{"formula": "BaInP", "sg": "Pnma", "case": "Sb substituting for P, 1 in 8", "xc": "r2SCAN+D3(BJ)+SOC", "remark": "doubtful: it includes the strain energy of another functional's geometry", "energy of substitution [eV]": 0.38}
{"formula": "2H-NbSe2", "case": "Se-site Cl, site fraction 1/16", "xc": "r2SCAN+D3(BJ)", "energy of substitution [eV]": -1.17}
{"formula": "CaPd6Bi", "sg": "P4/mmm", "case": "Ca-site Sr, site fraction 1/4", "xc": "DFT-LDA", "remark": "doubtful: it includes the strain energy of another functional's geometry", "energy of substitution [eV]": 0.81}
{"formula": "CdHg2ZnTe4", "sg": "P-42m", "case": "B substituting for Zn, 1 in 4", "xc": "PET-OMat-S+D3(BJ) (machine-learned potential)", "energy of substitution [eV]": 2.39}
{"formula": "Zr5CoPb3", "sg": "P63/mcm", "case": "Co-site Cu, site fraction 1/4", "xc": "DFT-LDA", "remark": "doubtful: it includes the strain energy of another functional's geometry", "energy of substitution [eV]": 0.08}
{"formula": "LiCuGa2Se4", "sg": "I-42m", "case": "Si substituting for Ga, 1 in 10", "xc": "HSE", "energy of substitution [eV]": 2.14}
{"formula": "CaBi2O4", "sg": "C2/m", "case": "Sb substituting for Bi, 1 in 8", "xc": "GGA-PBEsol", "energy of substitution [eV]": -0.30}
{"formula": "RhSi2", "sg": "C2/m", "case": "Rh-site Ni, site fraction 1/12", "xc": "GGA-PBEsol", "energy of substitution [eV]": 0.40}
{"formula": "Ba2ZnSn", "sg": "Fm-3m", "case": "Ba-site Sr, site fraction 1/16", "xc": "GGA-PBEsol", "energy of substitution [eV]": -0.04}
{"formula": "Pd4SiP", "sg": "Fddd", "case": "Si-site Pb, site fraction 1/4", "xc": "LAK", "remark": "doubtful: it includes the strain energy of another functional's geometry", "energy of substitution [eV]": 1.38}
{"formula": "Ag4Cl3Br", "sg": "I-42m", "case": "Cl-site Se (site 2 of 2), site fraction 1/12", "xc": "r2SCAN+D3(BJ)-ATM", "remark": "doubtful: it includes the strain energy of another functional's geometry", "energy of substitution [eV]": 1.70}
{"formula": "Zr2V3Cr", "sg": "R-3m", "case": "vanadium-site Ta, site fraction 1/12", "xc": "PET-OMAD-S (machine-learned potential)", "energy of substitution [eV]": 0.13}
{"formula": "Ba2LaNbO6", "sg": "C2/m", "case": "Nb-site In, site fraction 1/4", "xc": "SevenNet-l3i5+D3(BJ) (machine-learned potential)", "energy of substitution [eV]": 7.26}
{"formula": "Ca2AgAl7", "sg": "P4mm", "case": "Ag-site Pb, site fraction 1/4", "xc": "GGA-PBEsol", "remark": "doubtful", "energy of substitution [eV]": 1.14}
{"formula": "CaMgTi2O6", "sg": "R3", "case": "Cu substituting for Mg, 1 in 4", "xc": "PET-OMat-S (machine-learned potential)", "energy of substitution [eV]": 4.98}
{"formula": "Ga5Al3P5As3", "sg": "Pm", "case": "P-site Si (site 5 of 5), site fraction 1/10", "xc": "r2SCAN+SOC", "energy of substitution [eV]": 1.47}
{"formula": "Zr2AuAg", "sg": "I4/mmm", "case": "Pt substituting for Au, 1 in 8", "xc": "DFT-LDA", "remark": "doubtful: it includes the strain energy of another functional's geometry", "energy of substitution [eV]": -0.67}
{"formula": "Y2CuTe", "sg": "P21/m", "case": "Cu-site Cd, site fraction 1/8", "xc": "HSE", "remark": "doubtful: it includes the strain energy of another functional's geometry", "energy of substitution [eV]": -0.16}
{"formula": "Zr4FeCo", "sg": "I422", "case": "Hf substituting for Zr, 1 in 16", "xc": "r2SCAN+SOC", "remark": "doubtful: it includes the strain energy of another functional's geometry", "energy of substitution [eV]": -0.07}
{"formula": "Mg2Cd5STe6", "sg": "Cm", "case": "Br substituting for Te (site 5 of 6), 1 in 12", "xc": "MACE-MPA-0 (machine-learned potential)", "energy of substitution [eV]": -0.18}
{"formula": "γ-TiAl", "case": "Al-site Co, site fraction 1/16", "xc": "PET-OMat-S (machine-learned potential)", "energy of substitution [eV]": 0.46}
{"formula": "TiV2N", "sg": "P4/nmm", "case": "Ti-site Zr, site fraction 1/8", "xc": "GGA-PBEsol", "energy of substitution [eV]": 0.44}
{"formula": "Ca3Cu2", "sg": "P4/mbm", "case": "Ca-site Y (6-fold site), site fraction 1/18", "xc": "rev-vdW-DF2", "remark": "doubtful: it includes the strain energy of another functional's geometry", "energy of substitution [eV]": -0.09}
{"formula": "TiO2-II", "sg": "Pbcn", "case": "Ti-site Pb, site fraction 1/8", "xc": "optB86b-vdW", "remark": "doubtful: it includes the strain energy of another functional's geometry", "energy of substitution [eV]": 7.16}
{"formula": "HfPtS2Se2", "sg": "P3m1", "case": "Se-site Te (next to 3 Pt), site fraction 1/8", "xc": "SevenNet-l3i5+D3(BJ) (machine-learned potential)", "energy of substitution [eV]": 0.22}
{"formula": "MAX-phase Ta2GaC", "case": "Ga-site As, site fraction 1/8", "xc": "DFT-LDA", "remark": "doubtful: it includes the strain energy of another functional's geometry", "energy of substitution [eV]": 0.34}
{"formula": "ScAg2In4", "sg": "P4/mmm", "case": "In-site Ga, site fraction 1/16", "xc": "r²SCAN", "energy of substitution [eV]": 0.13}
{"formula": "TaFe4Zn", "sg": "F-43m", "case": "Zr substituting for Ta, 1 in 4", "xc": "HSE", "remark": "doubtful", "energy of substitution [eV]": -0.62}
{"formula": "Sc2PAs", "sg": "P4/mmm", "case": "As-site Sn, site fraction 1/8", "xc": "HSE", "remark": "doubtful: it includes the strain energy of another functional's geometry", "energy of substitution [eV]": 3.18}
{"formula": "Au2AgAlTe4", "sg": "I-42m", "case": "Au-site Bi, site fraction 1/8", "xc": "r2SCAN+rVV10", "remark": "doubtful: it includes the strain energy of another functional's geometry", "energy of substitution [eV]": -0.16}
{"formula": "CoSn2", "sg": "I4/mcm", "case": "Ru substituting for Co, 1 in 8", "xc": "r²SCAN", "energy of substitution [eV]": -0.71}
{"formula": "ZrTaCoSi2", "sg": "I-4m2", "case": "Fe substituting for Co, 1 in 5", "xc": "MACE-MPA-0 (machine-learned potential)", "energy of substitution [eV]": 0.05}